* Bi6O4S5 (I4/mmm): r2SCAN+rVV10 enthalpy of formation -0.9 eV/atom
* KSrBi2O6 (I-42m): PBEsol enthalpy of formation -1.6 eV/atom
* Cs2LaF5 (I-4m2): r2SCAN enthalpy of formation -3.6 eV/atom
* Sr2Be2AsP3 (Imm2): r2SCAN enthalpy of formation -0.8 eV/atom